Calculated properties

| Compound | Space group | Case | Method | Remark | Result |
|---|---|---|---|---|---|
| CH3C(O)O* dissociation to CH2C(O)O* + H* at the (10-11) surface of ruthenium | - | - | optB88-vdW//rev-vdW-DF2 | the same calculation in rev-vdW-DF2 missed its lab check | transition-state energy relative to the adsorbed reactant 0.83 eV |
| magnesium-doped HfO2 in the polar Pca2_1 phase, Mg on 3.12% of cation sites with compensating V_O on 1.56% of O sites | - | (111) film, biaxial strain ε = +2%, one quasi-random cation arrangement in a Hf31MgO63 cell | r2SCAN+rVV10 | - | cell volume normalized per cation site 33.88 Å³; mean anion polar displacement (fluorite reference) 0.252 Å; mean biaxial stress (tension positive) 7.0 GPa |
| gas-phase DI channel e⁻ + WO2S → 2e⁻ + WO2⁺ + S | - | - | r2SCAN-D4//ωB97X-D3(BJ) | not checked against measurements | thermochemical threshold Eth(0 K) 13.33 eV |
| acetylacetonate release AlH2(acac)* → AlH2* + acac* on iridium (111) | - | acac: acetylacetonate | harmonic transition-state theory on r2SCAN+rVV10//rev-vdW-DF2 | the same calculation in rev-vdW-DF2 missed its lab check on barriers; a bond is so stretched that an adsorbate may be little more than its pieces; the path may rise further; the barrier may be far too high, as the path may not begin at the reactant's lowest pose; only an estimate, as no saddle converged | log10 of the forward rate constant in s⁻¹ at 200 °C -29.3; log10 of the forward rate constant in s⁻¹ at 300 °C -22.2; log10 of the forward rate constant in s⁻¹ at 400 °C -17.2; common logarithm of the rate constant of the back reaction in s⁻¹ per site, at 300 °C and unit coverages -8.3 |
| Si(100)-(2×1), with one H on each dimer atom | - | reaction Si-H* + SiH3(NSi2H6) → Si-NSi2H6* + SiH4 (ligand's swap with surface hydrogen), 1.18 nm² cell | rev-vdW-DF2//r2SCAN+rVV10 | not checked against measurements | binding energy of the reactant to the surface (negative if bound) -0.48 eV; reaction energy after byproduct desorption, relative to the separated reactants -0.22 eV; energy of the adsorbed products relative to the separated reactants, prior to desorption -0.39 eV; desorption energy E_des of the gaseous product 0.17 eV |
| (CH3)2AlCl adsorbed on unterminated GaN(10-10) | - | coverage 1.01 per nm², reacted: split into AlCH3Cl (on Ga and N) and CH3 (on Ga), 1 Al-C bond opened | ωB97M-V//r2SCAN+rVV10 | not checked against measurements; counts from the monomer, though the vapour can be largely dimers; other products may be lower | ΔE_ads, reactive, from the gas phase (exothermic < 0) -3.70 eV |
| elementary step H2O* + Br* → HBr* + OH* on Mo(321) | - | - | harmonic transition-state theory on RPBE//rev-vdW-DF2 | - | log₁₀(k1/s⁻¹), forward step, per site with θ = 1 for each adsorbed reactant, T = 200 °C 0.4; log₁₀(k1/s⁻¹), forward step, per site with θ = 1 for each adsorbed reactant, T = 300 °C 2.4; log₁₀(k1/s⁻¹), forward step, per site with θ = 1 for each adsorbed reactant, T = 400 °C 3.8; common logarithm of the rate constant of the back reaction in s⁻¹ per site, at 300 °C and unit coverages 11.4 |
| alpha-aluminium oxide | R-3c | Ru_{i} center, N↑ − N↓ equivalent to 2 μB at q = 0 and 1 μB at q = -1 | HISS | the spin is unsure; a lower electronic state was found; one charge is never the lowest (negative U); one vibration describes it poorly; from an extrapolated curve; such values missed their lab check | mean number of phonons emitted (Huang–Rhys factor) on relaxing in charge state -1 from the charge 0 geometry 110 |
| carbon | Fd-3m | B_{i} center, 1 × 10²⁰ cm⁻³ neutral defects, each with 1 unpaired spin | PBEsol (partly with r2SCAN force constants) + T-matrix and Boltzmann transport | the same calculation in r2SCAN missed its lab check; leaves out scattering by the defect's spin or reorientation; from a small supercell, whose images affect the defect strongly | reduction in lattice thermal conductivity at room temperature 73 %; Δ(1/κ) at room temperature 1.1 m K/kW |
| beta-gallia | C2/m | V_{Ga}–Sn_{Ga} center, ground-state configuration along the migration path | r2SCAN | depends on the cell's size; not checked against measurements | lowest principal value of the elastic dipole tensor for q = -2, EF = E_VBM (positive = expansive) -1.0 eV; middle principal elastic dipole moment at charge -2, Fermi level at VBM (sign convention: positive expands the crystal) 8.1 eV; maximum eigenvalue of the elastic dipole tensor Pij for q = -2 and EF = E_VBM (positive = expansive) 17.5 eV |
| gallium(III) arsenide | - | Ca_{Ga} center | r2SCAN with HSE06 band edges | this method missed its lab check | upper limit of the stable charge-state range 1 e |
| amorphous In-Ga oxide (In:Ga = 3:1) | - | In atom (bonded to 5 O at 2.02 to 2.34 Å), defect-free, quenched sample 1 | r2SCAN with semicore states | such values missed their lab check, which had only other elements; a learned potential made the glass | ¹¹⁵In nuclear quadrupole coupling constant (C_Q) -189 MHz |
| CaTiO3 perovskite | - | (001) film clamped to the lattice of SrRuO3, space group Pmn21 | PBEsol | not checked against measurements | softest optical mode frequency at Γ (20 atoms per cell, LO-TO splitting not included) 117 cm⁻¹; Gamma-point frequency of the top optical branch (20-atom cell, nonanalytic term omitted) 788 cm⁻¹ |
| TaCl3* → TaCl2* + Cl* on the Si-terminated TaSi2(10-12) surface | - | - | harmonic transition-state theory on optB88-vdW//rev-vdW-DF2 | the same calculation in rev-vdW-DF2 missed its lab check on barriers; the saddle is mainly another motion than the bond's breaking | common logarithm of the rate constant of the back reaction in s⁻¹ per site, at 300 °C and unit coverages 8.8; log10 of the reaction probability per gas-surface collision at 300 °C 0.0 |
| B-O bond-breaking step in the acid hydrolysis of borosilicate glass by aqueous H3O⁺ (cluster model B(OH)2-OSi(OH)3) | - | no further explicit waters, etchant at 1 mol/L, associative path | ωB97M-V/C-PCM//B3LYP-D4 | this method missed its lab check; in ωB97M-V/SMD it lies below a neighboring minimum, so is no barrier from that side; with so few waters the separated reactants lie too high, so the etchant seems too reactive | free energy of the second transition state (B–O bond breaking) relative to the isolated reactants at 25 °C 34.4 kJ/mol |
| 4H-SiC | P63mc | interstitial O next to interstitial O, 4H polytype, charge 0, Cs symmetry, local vibrational mode: the 3rd highest of 4, mostly of atoms other than the defect's O and O | r2SCAN | may lie within the host's longitudinal optical band | change in harmonic vibrational frequency when carbon-13 replaces one carbon-12 atom 1.39 Å from the defect's oxygen -28.5 cm⁻¹ |
| gaseous Ga(allyl)3 | - | name: tris(allyl)gallium | r2SCAN-D4//ωB97X-D3(BJ) | not checked against measurements | vertical IP 7.63 eV; adiabatic ionization potential 7.17 eV; electron affinity (adiabatic) 0.72 eV; anion VDE 1.51 eV |
| amorphous indium-zinc oxide (1:3 In:Zn) | - | Zn atom (bonded to 4 O; 3.15 Å from the defect) at interstitial H (charge -1; as a hydroxyl; nearest metals Zn at 2.3 Å, Zn at 2.5 Å, Zn at 2.6 Å, In at 2.7 Å and Zn at 3.0 Å) | LAK on r2SCAN geometries | such values missed their lab check; a learned potential made the glass; it may ionize in a larger cell; metals trap two of the electrons, and in HSE06 such forms are almost never as stable as charge +1 | C_Q(⁶⁷Zn) 15.3 MHz |
| uncovered (111) face of rhodium | - | C atom (in C6H18N3Si; bonded to 3 H and N; C-N 1.45 Å) of reacted SiH(NMe2)3 (split into C6H18N3Si (on Rh) and H (on Rh)), θ = 1.01 nm⁻² | PBEsol ΔSCF on r2SCAN+rVV10 geometries | not checked against measurements; other products may be lower; the hole is probably overscreened in this small cell | C 1s core-level shift relative to C bonded to 3 H and N in gas-phase SiH(NMe2)3, with the work function of the adsorbate-free surface added -0.47 eV |
| interstitial O at the (211) twin boundary in θ-CuAl2 | - | solute coverage of one atom per 0.74 nm² | RPBE | not checked against measurements | most negative segregation energy from an interstitial site in bulk CuAl2 (negative if segregation is favoured) -0.39 eV |
| an isolated pair of neutral Mo and Ru atoms | - | lowest electronic state found, relative to the separate atoms | scalar-relativistic LDA | not checked against measurements | interaction energy at a separation of 1.3 Å 31.67 eV; interaction energy at a separation of 1.4 Å 15.10 eV; interaction energy at a separation of 1.5 Å 5.100 eV; interaction energy at a separation of 1.6 Å -0.717 eV; interaction energy at a separation of 1.8 Å -5.479 eV; interaction energy at a separation of 2 Å -6.031 eV |
| CFI + Br channel of gas-phase CFBrI dissociation | - | - | ωB97M-V//ωB97X-D3(BJ) | not checked against measurements | bond dissociation energy at 0 K 1.97 eV |
| α-cristobalite SiO2(101) surface with 4.9 single silanol groups per nm² | - | Hf atom (in C3H11HfO6Ti; bonded to 4 O, and to 2 O of the surface) of the adsorbed product of the step Hf-O-H* + Ti(OMe)4 → Hf-O-Ti(OMe)3* + MeOH (earlier: HfCl4 binds at O-H and loses Cl as HCl, then H2O replaces the grafted group's Cl with OH, releasing HCl (three times)), θ = 0.61 nm⁻² | HSE06 ΔSCF on r2SCAN+rVV10 geometries | not checked against measurements; the product may have lower forms; less sure for a transition metal in a compound | Hf 4f7/2 XPS peak shift in binding energy, referenced to Hf with 4 bonded Cl neighbours in HfCl4 vapour -1.78 eV |
| polar orthorhombic (Pca21) ZrO2 with Si on 6.25% of the cation sites | - | (111) film at -1% biaxial strain, one quasi-random Zr30Si2O64 cell, single domain, axis 1 the long one and 3 along the polarization as counted from fluorite | PBEsol | not checked against measurements | elastic constant C11 310 GPa; elastic constant C22 349 GPa; elastic constant C33 360 GPa; elastic constant C23 121 GPa; elastic constant C13 104 GPa; elastic constant C12 119 GPa |
| trinickel silicide | Pm-3m | O_{i} center | LAK + defect scattering theory | not checked against measurements | residual resistivity per atomic percent in the dilute limit 47.4 μΩ cm per at.% |
| the gas-phase dissociative ionization e⁻ + IrCp(CO)2 → IrCp(CO)⁺ + CO + 2 e⁻ | - | - | r2SCAN-D4//ωB97X-D3(BJ) | not checked against measurements | thermochemical threshold Eth(0 K) 10.20 eV |
| CsCl-type RuAl(110) / 4 atomic planes of rock-salt TiN(001) / CsCl-type RuAl(110) junction | - | lowest layer named first, shared in-plane supercell holding 7:10:7 surface cells, peak strain 0.9%, angle between close-packed rows across the lower interface 9°, across the upper 9° | r2SCAN | an idealized interface; a lower structure may exist | interfacial separation between TiN and the underlying RuAl 2.39 Å; min. Al-N interatomic distance, RuAl/TiN (bottom interface) 2.43 Å; min. Al-Ti interatomic distance, RuAl/TiN (bottom interface) 2.78 Å; min. Ru-N interatomic distance, RuAl/TiN (bottom interface) 2.10 Å; min. Ru-Ti interatomic distance, RuAl/TiN (bottom interface) 2.26 Å |
| free-standing 2H-MoSe2 monolayer containing Cr_Mo beside V_Se | - | - | HSE06 | the spin is unsure; may be a broken-symmetry spin state; such sites, shapes and spins missed their lab check | overall spin moment when the charge is +1 3 Bohr magnetons |
| Sr-Hf co-doped wurtzite GaN with 25% Sr and 25% Hf on the cation sites | - | stress-free, Ga24Sr12Hf12N48 SQS supercell, one configuration, monodomain | HSE06 | not checked against measurements | elastic constant C11 194 GPa; elastic constant C12 113 GPa; elastic constant C13 94 GPa; elastic constant C33 165 GPa; elastic constant C44 58 GPa |
| isolated system of one neutral sodium atom and one neutral yttrium atom | - | lowest potential curve found, separated-atom asymptote set to zero | scalar-relativistic ωB97M-V | not checked against measurements | interaction energy at a separation of 3 Å -0.090 eV |
| CH2CO on the (111) surface of platinum | - | - | optB88-vdW//rev-vdW-DF2 | the same calculation in rev-vdW-DF2 missed its lab check on binding energies | harmonic-oscillator adsorption free energy at 10 Pa, 200 °C -0.50 eV; harmonic-oscillator adsorption free energy at 10 Pa, 300 °C -0.24 eV; harmonic-oscillator adsorption free energy at 10 Pa, 400 °C 0.02 eV |
| InGaZnO4 (space group R3m) doped with 3.1×10²¹ cm⁻³ Hf on 25% of the In sites | - | Ga and Zn ordered into separate layers, periodic impurities in the neutral charge state, lattice vectors from r2SCAN before doping, SOC off | HSE06 on r2SCAN geometries | this method missed its lab check | calculated doped-minus-undoped band gap difference using the host-like band edges -0.167 eV |